Calculated properties

1. α-cristobalite SiO2(101) with 4.9 F per nm², Cl atom (bonded to Ta; Cl-Ta 2.32 Å; one of 4 alike) of intact adsorbed TaCl5, coverage 0.61 per nm²: r2SCAN ΔSCF on r2SCAN+rVV10 geometries (remark: its lab check passed, but had no case like this) binding energy Eb of the chlorine 2p3/2 level with respect to the vacuum level of the surface without adsorbates (calibrated to one measured line) 205.07 eV
2. bare (010)-oriented β-Ga2O3 surface, Cl atom (bonded to Ga of the surface) of reacted SiH2Cl2 (split into SiH2 (on O) and 2 × Cl (on Ga)), coverage 0.73 × 10¹⁴ cm⁻²: r2SCAN ΔSCF on r2SCAN+rVV10 geometries (remark: its lab check passed, but had no case like this; the surface is metastable, as it has a lower form; other products may be lower) binding energy Eb of the chlorine 2p3/2 level with respect to the vacuum level of the surface without adsorbates (calibrated to one measured line) 204.47 eV
3. monoclinic HfO2(001) hydroxylated to 7.6 bridged OH groups/nm², Cl atom (bonded to B; accepting an H bond from O; one of 2 alike) of intact adsorbed BCl3, coverage 0.95 × 10¹⁴ cm⁻²: HSE06 ΔSCF on r2SCAN+rVV10 geometries (remark: its lab check passed, but had no case like this) binding energy Eb of the chlorine 2p3/2 level with respect to the vacuum level of the surface without adsorbates (calibrated to one measured line) 204.31 eV
4. silicon (100) surface in the 2×1 reconstruction with one fluorine atom bonded to each dimer atom, Cl atom (bonded to Al; Cl-Al 2.07 Å) of intact adsorbed AlCl3, coverage 0.85 × 10¹⁴ cm⁻²: r2SCAN ΔSCF on r2SCAN+rVV10 geometries (remark: its lab check passed, but had no case like this; at best metastable, as a reacted form is lower) binding energy Eb of the chlorine 2p3/2 level with respect to the vacuum level of the surface without adsorbates (calibrated to one measured line) 205.16 eV
5. bare CoSi2(111), ending in a Si-Co-Si trilayer, Cl atom (bonded to Si of the surface; one of 2 alike) of reacted PCl3 (split into P (on Co and Si), 2 × Cl (on Si) and Cl (on Co and Si)), coverage 0.91 per nm²: r2SCAN ΔSCF on r2SCAN+rVV10 geometries (remark: its lab check passed, but had no case like this; other products may be lower) EB(Cl 2p3/2) (EF = 0, calibrated to one experimental line) 198.34 eV
6. clean monoclinic ZrO2(-111) slab, Cl atom (bonded to B) of intact adsorbed BCl3, coverage 0.75 × 10¹⁴ cm⁻²: PBEsol ΔSCF on r2SCAN+rVV10 geometries (remark: its lab check passed, but had no case like this) binding energy Eb of the chlorine 2p3/2 level with respect to the vacuum level of the surface without adsorbates (calibrated to one measured line) 204.09 eV
7. Al2O3 (amorphous, bare surface), Cl atom (bonded to B, and to Al of the surface; one of 2 alike) of intact adsorbed BCl3, coverage 0.90 × 10¹⁴ cm⁻²: PBEsol ΔSCF on r2SCAN+rVV10 geometries (remark: its lab check passed, but had no case like this; one small patch, and a learned potential made the glass; at best metastable, as a reacted form is lower; a bond of the surface opens) binding energy Eb of the chlorine 2p3/2 level with respect to the vacuum level of the surface without adsorbates (calibrated to one measured line) 205.50 eV
8. β-Si3N4(0001) with 6.0 OH and 6.0 NH per nm², Cl atom (bonded to Zr; accepting 2 H bonds from O; one of 4 alike) of intact adsorbed ZrCl4, coverage 0.67 per nm²: HSE06 ΔSCF on r2SCAN+rVV10 geometries (remark: its lab check passed, but had no case like this; the surface is metastable, as it has a lower form; a bond of the surface opens) binding energy Eb of the chlorine 2p3/2 level with respect to the vacuum level of the surface without adsorbates (calibrated to one measured line) 204.31 eV
9. bare NiSi(010), in the setting Pnma, whose b is the shortest axis, Cl atom (bonded to Si, and to Ni of the surface) of intact adsorbed SiCl2, coverage 0.89 per nm²: PBEsol ΔSCF on r2SCAN+rVV10 geometries (remark: its lab check passed, but had no case like this; the thin slab distorts; the surface is metastable, as it has a lower form; at best metastable, as a reacted form is lower) EB(Cl 2p3/2) (EF = 0, calibrated to one experimental line) 199.23 eV
10. SiO2 on the (0001) and (000-1) surfaces of 4H-SiC, added Cl atom (bonded to 1 C at 1.77 Å; 0.8 Å into the amorphous SiO2 from the interface at the C face (000-1) of 4H-SiC) at a C dangling bond (backed by three Si) with added Cl (charge 0; 0.1 Å into the 4H-SiC from the interface at the C face (000-1) of 4H-SiC) in a stack: r2SCAN ΔSCF on HSE06 geometries (remark: atoms' shifts narrowly missed their lab check; one small model of the interface) Cl 2p3/2 core-electron binding energy (CEBE) from the 4H-SiC VBM, with one-line calibration to experiment 198.41 eV
11. fluorinated w-ZnO(10-10), 11.9 F nm⁻², Cl atom (bonded to 2 Zn of the surface) of reacted AlMe2Cl (split into C2H6Al (on F, O and Zn) and Cl (on Zn)), coverage 0.75 × 10¹⁴ cm⁻²: r2SCAN ΔSCF on r2SCAN+rVV10 geometries (remark: its lab check passed, but had no case like this; the surface is metastable, as it has a lower form; other products may be lower) binding energy Eb of the chlorine 2p3/2 level with respect to the vacuum level of the surface without adsorbates (calibrated to one measured line) 205.46 eV
12. bare (0001)-oriented slab of hexagonal La2O3, Cl atom (in Cl4Si2; bonded to Si; one of 2 alike) of reacted Si2Cl6 (split into Cl4Si2 (on La and O) and 2 × Cl (on La)), coverage 0.83 × 10¹⁴ cm⁻²: r2SCAN ΔSCF on r2SCAN+rVV10 geometries (remark: its lab check passed, but had no case like this; other products may be lower; a little less sure, as it converged slowly) binding energy Eb of the chlorine 2p3/2 level with respect to the vacuum level of the surface without adsorbates (calibrated to one measured line) 204.19 eV
13. uncovered (111) face of iridium, Cl atom (bonded to W; Cl-W 2.35 Å) of intact adsorbed WCl6, coverage 0.98 × 10¹⁴ cm⁻²: PBEsol ΔSCF on r2SCAN+rVV10 geometries (remark: its lab check passed, but had no case like this; at best metastable, as a reacted form is lower; a charge-transfer final state, so the main line may lie higher) EB(Cl 2p3/2) (EF = 0, calibrated to one experimental line) 197.52 eV
14. clean Ge(100)-p(2×2) surface with asymmetric dimers, Cl atom (in Cl3Si; bonded to Si; one of 3 alike) of the adsorbed product of the step SiCl3* → SiCl2* + Cl* (earlier: Si2Cl6 dissociates at its bond to SiCl3; SiCl3 = trichlorosilyl), coverage 0.78 × 10¹⁴ cm⁻²: r2SCAN ΔSCF on r2SCAN+rVV10 geometries (remark: its lab check passed, but had no case like this; the product may have lower forms) binding energy Eb of the chlorine 2p3/2 level with respect to the vacuum level of the surface without adsorbates (calibrated to one measured line) 204.43 eV
15. uncovered (0001) face of ruthenium, Cl atom (bonded to 3 Ru of the surface) of the adsorbed product of the step SiCl4 → SiCl3* + Cl*, coverage 0.99 × 10¹⁴ cm⁻²: r2SCAN ΔSCF on r2SCAN+rVV10 geometries (remark: its lab check passed, but had no case like this; the product may have lower forms) EB(Cl 2p3/2) (EF = 0, calibrated to one experimental line) 198.85 eV